crystal, case, method, remark, "post-impact energy of the relaxed slab and all species leaving it, kinetic energy excluded, with respect to the original slab and the isolated projectile [eV]"
fluorinated monoclinic HfO2(-111) surface with 18.3 F atoms per nm², "one impact of a neutral 50 eV Ar atom, incident along the normal, aimed at a point 0.1 Å from the middle of the widest gap between the top atoms, on a line that passes 1.73 Å from F 1.0 Å above the top and 1.85 Å from F 0.3 Å above the top, slab at 0 K", r2SCAN, "not checked against measurements; one trajectory, not a mean", 2.10
(101) surface of α-cristobalite (SiO2) with 4.9 F nm⁻², "one impact of a neutral 50 eV Ar atom, incidence normal to the surface, impact site 0.1 Å from the uppermost Si atom, passing 0.72 Å from F sitting 1.3 Å above the top and 0.10 Å from Si sitting 0.1 Å below the top, target at 0 K", r2SCAN, "not checked against measurements; one trajectory, not a mean", 4.36